Computed values

BLYP predicts that CdCu₂SiSe₂Te₂ (Fmm2) has a formation enthalpy of -0.3 eV/atom.
hybrid DFT (HSE06) predicts that AgGaSnS4 (I-4) has a computed min. direct gap of 2.600 eV.
WC predicts that SnCuCa (P4/nmm) has a density of states within about 0.2 eV of the Fermi energy of 0.525 states/eV per atom.
PBEsol+D3(BJ) gives zinc silicon nitride (ZnSiN₂) (R-3m) a hole effective mass m_h* harmonically averaged over directions of 0.668 m0.
DFT-PBEsol gives InGaZnO4 (R3m) (-1.5% uniaxial strain along [1-100]) (remark: doubtful) a mean electronic dielectric constant ε_∞ of 4.614 and a polarization-averaged long-wavelength refractive index of 2.148. In experiments on unstrained InGaZnO4 (phase not stated), the electronic permittivity is 3.6.
BEEF-vdW gives NiPd₅ (P4/mmm) a C13 of 129.6 GPa, a C33 of 183.5 GPa, a C44 of 79.61 GPa, a largest atomic spin magnetic moment of 0.935 Bohr magnetons, a Poisson's ratio (Voigt–Reuss–Hill average) of 0.336 and an aggregate compressional wave velocity V_P of 4.498 km/s.
DFT-PBEsol predicts that In₂TlKF₄ (Pm) has an average electron effective mass of 0.49 m0.
BLYP predicts that Ag₂MgSr (R-3m) has a formation enthalpy of -0.4 eV/atom.
hybrid DFT (HSE06) gives AlAgSiS₄ (I-4) ((001) plane strained biaxially by +1%) a computed E_gap of 4.0 eV.
DFT-PBEsol gives CdKSbCl₆ (P312) ((0001) plane strained biaxially by -3%) (remark: without LO-TO splitting) an ω_max(Γ) of 250 cm⁻¹.
PET-OMat-S (machine-learned potential) predicts that BiSrRb (P4/nmm) has a C44 of 3.99 GPa, a Poisson's ratio (Voigt–Reuss–Hill average) of 0.298, an aggregate compressional wave velocity V_P of 2.249 km/s, a v_t (polycrystal) of 1.207 km/s and a Debye temperature derived from elastic moduli of 109.5 K.
PET-OMat-S (machine-learned potential) predicts that AgCuV2O4 (P-6m2) (remark: doubtful: it relaxed to a cell whose proportions differ from the given one's by over 8%) has a C44 of 17.20 GPa, a Poisson's ratio (Voigt–Reuss–Hill average) of 0.390, an aggregate compressional wave velocity V_P of 5.653 km/s, a v_t (polycrystal) of 2.397 km/s and a Debye temperature derived from elastic moduli of 348.5 K.